Simulation summary

Formula & Case & Functional & Remark & Result \\
\hline
amorphous Ga-Zn oxide (Ga:Zn = 1:2) & Ga atom (neighbours O at 1.81, 1.84 and 1.94 Å; H at 1.58 Å; nearest metal Ga at 2.85 Å; 1.58 Å from the defect) at an O vacancy holding one H (charge -1; as H on metal; the missing O was bonded to 2 Ga and 1 Zn; nearest metals Zn at 1.8 Å, Ga at 1.9 Å, Ga at 2.1 Å, Zn at 2.7 Å and Ga at 3.4 Å) & r²SCAN ΔSCF & not checked against measurements; a learned potential made the glass; metals trap two of the electrons, and in HSE06 such forms are almost never as stable as charge +1; without the cell's charged background, about 0.2 eV higher per unit of positive charge & core-level Ga 2p binding-energy shift (relative to its element's mean in the defect-free film) -0.19 eV \\
In-Ga-Zn oxide (amorphous, 2:3:1 metal atomic ratio) & Ga atom (neighbours O at 1.88, 1.96, 1.97 and 1.98 Å; H at 1.66 Å; nearest metal Zn at 2.91 Å; 1.66 Å from the defect) at an O vacancy holding one H (charge +1; as H on metal; the missing O was bonded to 1 In, 2 Ga and 1 Zn; nearest metals Ga at 2.0 Å, Zn at 2.1 Å, In at 2.3 Å, Ga at 2.4 Å and Ga at 3.4 Å) & LAK ΔSCF on r²SCAN geometries & not checked against measurements; a learned potential made the glass; includes a lasting rearrangement of the glass; without the cell's charged background, about 0.2 eV higher per unit of positive charge & core-level Ga 2p binding-energy shift (relative to its element's mean in the defect-free film) 0.14 eV \\
In-Ga-Zn oxide (amorphous, 4:2:3 metal atomic ratio) & Ga atom (neighbours O at 1.82, 1.91 and 1.95 Å; H at 1.57 Å; nearest metal Zn at 2.97 Å; 1.57 Å from the defect) at an O vacancy with one H 2.7 Å away (charge -1; as H on metal; the missing O was bonded to 1 In, 1 Ga and 1 Zn; the metals nearest to the vacant site are Zn at 1.8 Å, In at 1.8 Å, In at 2.8 Å, In at 2.9 Å and Ga at 3.1 Å) & HSE06 ΔSCF on r²SCAN geometries & not checked against measurements; a learned potential made the glass; metals trap two of the electrons, and in HSE06 such forms are almost never as stable as charge +1; without the cell's charged background, about 0.2 eV higher per unit of positive charge & core-level Ga 2p binding-energy shift (relative to its element's mean in the defect-free film) 0.06 eV \\
zinc-blende GaP & platinum replacing gallium (Pt_Ga), charge -3, atom: Ga with 4 P at 2.30 to 2.39 Å, 3.8 Å from the defect & PBEsol ΔSCF on r²SCAN geometries & such values missed their lab check, which had only other elements; one k-point can split like atoms by about 0.3 eV & core-level Ga 2p binding-energy shift (relative to the perfect crystal) -1.02 eV \\
amorphous Ga-Zn mixed oxide with a molar Ga-to-Zn ratio of 1:1 & Ga atom (neighbours O at 1.84, 1.90 and 1.90 Å; H at 1.59 Å; nearest metal Ga at 2.95 Å; 1.59 Å from the defect) at an O vacancy holding one H (charge +1; as H on metal; the missing O was bonded to 1 Ga and 3 Zn; nearest metals Ga at 1.9 Å, Zn at 2.1 Å, Zn at 2.7 Å, Ga at 2.8 Å and Zn at 3.1 Å) & r²SCAN ΔSCF & not checked against measurements; a learned potential made the glass; without the cell's charged background, about 0.2 eV higher per unit of positive charge & core-level Ga 2p binding-energy shift (relative to its element's mean in the defect-free film) 0.56 eV \\
SiO2-on-GaN heterostructure with (1-100) substrate orientation & Ga atom (bonded to 3 N at 1.86 to 1.88 Å; 0.0 Å from the defect's centre; 1.0 Å into the GaN from the interface) at a Ga dangling bond (backed by three N) (charge +1; 1.0 Å into the GaN from the interface) in a stack & r²SCAN ΔSCF on HSE06 geometries & atoms' shifts narrowly missed their lab check; one small model of the interface & core-level Ga 2p binding-energy shift (relative to the same atom without the defect) 1.97 eV \\
CuAu-type InGaAs2 & ruthenium replacing gallium (Ru_Ga), In and Ga in alternate (001) planes (the real alloy is mostly random), charge +1, atom: Ga with 4 As at 2.47 to 2.53 Å, 4.1 Å from the defect & r²SCAN ΔSCF & such values missed their lab check, which had only other elements; one k-point can split like atoms by about 0.3 eV & core-level Ga 2p binding-energy shift (relative to the perfect crystal) 0.12 eV; initial-state part of the Ga 2p shift (relative to the perfect crystal) 0.17 eV; final-state (screening) part of the Ga 2p shift (relative to the perfect crystal) -0.05 eV \\
In-Ga-Zn oxide (amorphous, 1:3:6 metal atomic ratio) & Ga atom (neighbours O at 1.82, 1.85, 1.85 and 1.95 Å; nearest metal In at 3.05 Å), sample 8, generated by quenching, no defect introduced & LAK ΔSCF on r²SCAN geometries & not checked against measurements; a learned potential made the glass & core-level Ga 2p binding-energy shift (relative to its element's mean in the defect-free film) 0.18 eV \\
amorphous Al2O3 on β-Ga2O3(-201) & Ga atom (bonded to 5 O at 1.86 to 2.02 Å; 2.4 Å from the defect's centre; at the interface) at an O vacancy (charge +2; 0.8 Å into the β-Ga2O3 from the interface) in a stack & HSE06 ΔSCF & atoms' shifts narrowly missed their lab check; one small model of the interface; the glass has partly ordered; includes a wider rearrangement of the stack & core-level Ga 2p binding-energy shift (relative to the same atom without the defect) 0.89 eV \\
all-amorphous HfO2-on-InGaZn4O7 stack & Ga atom (bonded to 3 O at 1.85 to 1.88 Å and 1 N at 1.96 Å; bonded to the added N; 0.3 Å into the amorphous InGaZn4O7 from the interface) at an O vacancy with added N (charge +2; spin moment 1 μB; 0.6 Å into the amorphous HfO2 from the interface) in a stack & r²SCAN ΔSCF on HSE06 geometries & atoms' shifts narrowly missed their lab check; one small model of the interface; the mean of any spin-split line; includes a wider rearrangement of the stack & core-level Ga 2p binding-energy shift (relative to the same atom without the defect) 0.25 eV \\
model 2 of an amorphous SiO2 film on amorphous InGaZnO4 & Ga atom (bonded to 3 O at 1.82 to 1.89 Å and 1 N at 1.91 Å; bonded to the added N; 4.1 Å into the amorphous InGaZnO4 from the interface) at an O vacancy with added N (charge -1; 2.2 Å into the amorphous InGaZnO4 from the interface) in a stack & HSE06 ΔSCF & atoms' shifts narrowly missed their lab check; one small model of the interface; includes a wider rearrangement of the stack & core-level Ga 2p binding-energy shift (relative to the same atom without the defect) -0.49 eV \\
pseudomorphic Al0.25Ga0.75N on GaN(0001) & Ga atom (bonded to 3 N at 1.91 to 1.93 Å and 1 O at 2.03 Å; bonded to the added O; 1.0 Å into the GaN from the interface at the Ga face (0001) of GaN) at an N vacancy with added O (charge +1; 1.6 Å into the GaN from the interface at the Ga face (0001) of GaN) in a stack & r²SCAN ΔSCF on HSE06 geometries & atoms' shifts narrowly missed their lab check; one small model of the interface; the alloy is an ordered stand-in & core-level Ga 2p binding-energy shift (relative to the same atom without the defect) 0.89 eV \\
amorphous In-Ga mixed oxide with a molar In-to-Ga ratio of 1:1 & Ga atom (with a share of the trapped electrons; neighbours O at 1.87, 1.89 and 1.89 Å; nearest metal Ga at 2.40 Å; 3.89 Å from the defect) at interstitial H (charge -1; as a hydroxyl; nearest metals Ga at 2.6 Å, In at 2.6 Å, In at 2.6 Å, Ga at 3.1 Å and In at 3.2 Å) & LAK ΔSCF on r²SCAN geometries & not checked against measurements; a learned potential made the glass; it may ionize in a larger cell; metals trap two of the electrons, and in HSE06 such forms are almost never as stable as charge +1; includes a lasting rearrangement of the glass; without the cell's charged background, about 0.2 eV higher per unit of positive charge & core-level Ga 2p binding-energy shift (relative to its element's mean in the defect-free film) -1.04 eV \\
In-Ga-Zn oxide (amorphous, 1:3:2 metal atomic ratio) & Ga atom (with a share of the trapped electrons; neighbours O at 1.89, 1.89 and 1.91 Å; nearest metal Ga at 2.38 Å; 1.74 Å from the defect) at an O vacancy holding one H (charge -1; as H on metal; the missing O was bonded to 2 Ga and 1 Zn; nearest metals Ga at 1.5 Å, Ga at 1.7 Å, Zn at 2.3 Å, Ga at 3.2 Å and Ga at 3.3 Å) & HSE06 ΔSCF on r²SCAN geometries & not checked against measurements; a learned potential made the glass; metals trap two of the electrons, and in HSE06 such forms are almost never as stable as charge +1; without the cell's charged background, about 0.2 eV higher per unit of positive charge & core-level Ga 2p binding-energy shift (relative to its element's mean in the defect-free film) -0.49 eV \\
In-Ga-Zn oxide (amorphous, 3:2:1 metal atomic ratio) & nearest metal to an H on metal at an O vacancy holding two H (charge 0) & LAK ΔSCF on r²SCAN geometries & not checked against measurements; a learned potential made the glass; some sites include a lasting rearrangement of the glass & core-level Ga 2p binding-energy shift (relative to its element's mean in the defect-free film, mean over 9 sites where that is Ga) -0.02 eV; core-level Ga 2p binding-energy shift (relative to its element's mean in the defect-free film, lowest of 9 sites where that is Ga) -0.18 eV; core-level Ga 2p binding-energy shift (relative to its element's mean in the defect-free film, highest of 9 sites where that is Ga) 0.23 eV; scatter (1σ) of the core-level Ga 2p binding-energy shift (over 9 sites where that is Ga) 0.13 eV \\
pseudomorphic AlAs/GaAs(001) & Ga atom (bonded to 4 As at 2.46 Å; 2.1 Å into the GaAs from the interface) in a stack & HSE06 ΔSCF & atoms' shifts narrowly missed their lab check; one small model of the interface & core-level Ga 2p binding-energy shift (relative to the mean line inside the GaAs) 0.05 eV \\
Al2O3-on-Al0.25Ga0.75N heterostructure with (0001) substrate orientation & Ga atom (bonded to 1 O at 1.85 Å and 2 N at 1.89 Å; 2.3 Å from the defect's centre; 0.8 Å into the Al0.25Ga0.75N from the interface at the Ga face (0001) of Al0.25Ga0.75N) at an N vacancy with added F (charge +2; 1.4 Å into the Al0.25Ga0.75N from the interface at the Ga face (0001) of Al0.25Ga0.75N) in a stack & r²SCAN ΔSCF on HSE06 geometries & atoms' shifts narrowly missed their lab check; one small model of the interface; the glass has partly ordered & core-level Ga 2p binding-energy shift (relative to the mean line inside the Al0.25Ga0.75N without the defect) 2.18 eV \\
amorphous In-Ga mixed oxide with a molar In-to-Ga ratio of 3:1 & metal with a share of the trapped electrons at an O vacancy (charge 0) & r²SCAN ΔSCF & not checked against measurements; a learned potential made the glass; some sites may ionize in a larger cell; some sites aren't minima in HSE06 & core-level Ga 2p binding-energy shift (relative to its element's mean in the defect-free film, mean over 14 sites where that is Ga) -0.48 eV; core-level Ga 2p binding-energy shift (relative to its element's mean in the defect-free film, lowest of 14 sites where that is Ga) -1.22 eV; core-level Ga 2p binding-energy shift (relative to its element's mean in the defect-free film, highest of 14 sites where that is Ga) -0.11 eV; scatter (1σ) of the core-level Ga 2p binding-energy shift (over 14 sites where that is Ga) 0.30 eV \\
In-Ga-Zn oxide (amorphous, 4:1:1 metal atomic ratio) & Ga atom (with a share of the trapped electrons; neighbours O at 1.88, 1.89 and 1.90 Å; nearest metal In at 2.73 Å; 1.61 Å from the defect) at an O vacancy (charge 0; the missing O was bonded to 2 In and 1 Ga; nearest metals Ga at 1.6 Å, In at 1.8 Å, In at 2.5 Å, In at 3.3 Å and In at 3.5 Å) & HSE06 ΔSCF on r²SCAN geometries & not checked against measurements; a learned potential made the glass & core-level Ga 2p binding-energy shift (relative to its element's mean in the defect-free film) -0.49 eV \\
amorphous In-Ga oxide (In:Ga = 1:2) & Ga atom (with a share of the trapped electrons; neighbours O at 1.88, 1.90 and 1.92 Å; nearest metal In at 2.60 Å; 2.47 Å from the defect) at interstitial H (charge -1; as a hydroxyl; nearest metals Ga at 2.5 Å, Ga at 2.6 Å, In at 2.8 Å, In at 3.0 Å and In at 3.1 Å) & HSE06 ΔSCF on r²SCAN geometries & not checked against measurements; a learned potential made the glass; metals trap two of the electrons, and in HSE06 such forms are almost never as stable as charge +1; includes a lasting rearrangement of the glass; without the cell's charged background, about 0.2 eV higher per unit of positive charge & core-level Ga 2p binding-energy shift (relative to its element's mean in the defect-free film) 0.01 eV \\
corundum (Al2O3) & gallium-lanthanum pair (Ga_Al–La_Al), charge 0, atom: Ga with 6 O at 1.88 to 2.07 Å, part of the defect & PBEsol ΔSCF on r²SCAN geometries & such values missed their lab check, which had only other elements & core-level Ga 2p binding-energy shift (relative to Ga on Al's site at charge 0) -0.12 eV \\
amorphous Ga2O3 & Ga atom (with a share of the trapped electrons; neighbours O at 1.86, 1.87, 2.03 and 2.28 Å; nearest metal Ga at 2.40 Å; 3.0 Å from the defect) at interstitial H (charge -1; as a hydroxyl; nearest metals Ga at 2.3 Å, Ga at 2.3 Å, Ga at 2.4 Å, Ga at 2.5 Å and Ga at 2.9 Å) & LAK ΔSCF on r²SCAN geometries & not checked against measurements; a learned potential made the glass; metals trap two of the electrons; includes a lasting rearrangement of the glass; without the cell's charged background, about 0.2 eV higher per unit of positive charge & core-level Ga 2p binding-energy shift (relative to its element's mean in the defect-free film) -0.66 eV \\
amorphous In-Ga oxide (In:Ga = 1:5) & Ga atom (with a share of the trapped electrons; neighbours O at 1.88 and 1.92 Å; H at 1.84 Å; nearest metal In at 2.62 Å; 1.84 Å from the defect) at an O vacancy holding one H (charge -1; as H on metal; the missing O was bonded to 3 Ga; nearest metals Ga at 1.9 Å, Ga at 2.1 Å, Ga at 2.2 Å, Ga at 3.2 Å and Ga at 3.3 Å) & HSE06 ΔSCF on r²SCAN geometries & not checked against measurements; a learned potential made the glass; metals trap two of the electrons, and in HSE06 such forms are almost never as stable as charge +1; without the cell's charged background, about 0.2 eV higher per unit of positive charge & core-level Ga 2p binding-energy shift (relative to its element's mean in the defect-free film) -0.64 eV \\
amorphous Ga-Zn oxide (Ga:Zn = 5:1) & Ga atom (with a share of the trapped electrons; neighbours O at 1.97, 1.97, 2.04 and 2.08 Å; nearest metal Ga at 2.44 Å; 2.24 Å from the defect) at interstitial H (charge -1; as a hydroxyl; nearest metals Ga at 2.2 Å, Zn at 2.5 Å, Ga at 2.5 Å, Ga at 2.7 Å and Ga at 3.1 Å) & r²SCAN ΔSCF & not checked against measurements; a learned potential made the glass; metals trap two of the electrons; includes a lasting rearrangement of the glass; without the cell's charged background, about 0.2 eV higher per unit of positive charge & core-level Ga 2p binding-energy shift (relative to its element's mean in the defect-free film) -0.51 eV \\